- La8O8Te3Se (P4/mmm): r2SCAN share of the lattice thermal conductivity that is tunnelling between modes at 300 K by the Boltzmann equation in r2SCAN 4 %, ratio of the lattice thermal conductivity in r2SCAN at 300 K in the best direction to that in the worst 3.4, lattice thermal conductivity in r2SCAN at 300 K in the worst direction 2.25 W/(m K), mean width of the phonons, as a share of their frequency, in r2SCAN at 300 K 1.9 %, lattice thermal conductivity in its best direction at 300 K by the Boltzmann equation in r2SCAN 7.71 W/(m K), free path beyond which half of the heat is carried at 300 K by the Boltzmann equation in r2SCAN 14.3 nm
- wolframite-type GaTaO4 (P2/c): r2SCAN share of the lattice thermal conductivity that is tunnelling between modes at 300 K by the Boltzmann equation in r2SCAN 5 %, ratio of the best direction's lattice thermal conductivity to the worst's at 300 K by the Boltzmann equation in r2SCAN 1.72, share of the heat-carrying phonons' scattering that is by four-phonon collisions at 300 K by the Boltzmann equation in r2SCAN 3 %
- hexagonal HoInO3: Boltzmann equation in r2SCAN share of the lattice thermal conductivity that is tunnelling between modes at 300 K by the Boltzmann equation in r2SCAN 5 %, mean lattice thermal conductivity at 300 K by the Boltzmann equation in r2SCAN 11.14 W/(m K), ratio of the lattice thermal conductivity in r2SCAN at 300 K in the best direction to that in the worst 1.1, lattice thermal conductivity in r2SCAN at 300 K in the worst direction 10.66 W/(m K), mean width of the phonons, as a share of their frequency, in r2SCAN at 300 K 1.8 %
- spinel CdRh2O4: Boltzmann equation in r2SCAN share of the lattice thermal conductivity that is tunnelling between modes at 300 K by the Boltzmann equation in r2SCAN 2 %, mean lattice thermal conductivity in r2SCAN at 300 K 25.2 W/(m K), ratio of the best direction's lattice thermal conductivity to the worst's at 300 K by the Boltzmann equation in r2SCAN 1.00, lattice thermal conductivity in its worst direction at 300 K by the Boltzmann equation in r2SCAN 25.18 W/(m K), mean width of the phonons, as a share of their frequency, at 300 K by the Boltzmann equation in r2SCAN 0.5 %
- Ruddlesden-Popper Sr2TiO4 (I4/mmm): r2SCAN share of the lattice thermal conductivity that is tunnelling between modes at 300 K by the Boltzmann equation in r2SCAN 8 %, ratio of the best direction's lattice thermal conductivity to the worst's at 300 K by the Boltzmann equation in r2SCAN 1.29, lattice thermal conductivity in its worst direction at 300 K by the Boltzmann equation in r2SCAN 5.04 W/(m K), mean width of the phonons, as a share of their frequency, at 300 K by the Boltzmann equation in r2SCAN 3.6 %, lattice thermal conductivity in its best direction at 300 K by the Boltzmann equation in r2SCAN 6.53 W/(m K), free path beyond which half of the heat is carried at 300 K by the Boltzmann equation in r2SCAN 11.6 nm
- DyTaO4 (P2/c): Boltzmann equation in r2SCAN share of the lattice thermal conductivity that is tunnelling between modes at 300 K by the Boltzmann equation in r2SCAN 4 %, mean lattice thermal conductivity in r2SCAN at 300 K 7.07 W/(m K), ratio of the best direction's lattice thermal conductivity to the worst's at 300 K by the Boltzmann equation in r2SCAN 1.75, lattice thermal conductivity in its worst direction at 300 K by the Boltzmann equation in r2SCAN 5.07 W/(m K), mean width of the phonons, as a share of their frequency, in r2SCAN at 300 K 1.9 %
- double perovskite LiLa2TaO6: r2SCAN share of the lattice thermal conductivity that is tunnelling between modes at 300 K by the Boltzmann equation in r2SCAN 23 %, ratio of the lattice thermal conductivity in r2SCAN at 300 K in the best direction to that in the worst 1.4, lattice thermal conductivity in r2SCAN at 300 K in the worst direction 1.73 W/(m K), mean width of the phonons, as a share of their frequency, in r2SCAN at 300 K 4.9 %, lattice thermal conductivity in its best direction at 300 K by the Boltzmann equation in r2SCAN 2.42 W/(m K), free path beyond which half of the heat is carried at 300 K by the Boltzmann equation in r2SCAN 19.4 nm
- Li6WN4 (P42/nmc): Boltzmann equation in r2SCAN share of the lattice thermal conductivity that is tunnelling between modes at 300 K by the Boltzmann equation in r2SCAN 6 %, mean lattice thermal conductivity in r2SCAN at 300 K 9.3 W/(m K), ratio of the best direction's lattice thermal conductivity to the worst's at 300 K by the Boltzmann equation in r2SCAN 1.01, lattice thermal conductivity in its worst direction at 300 K by the Boltzmann equation in r2SCAN 9.24 W/(m K), mean width of the phonons, as a share of their frequency, at 300 K by the Boltzmann equation in r2SCAN 1.6 %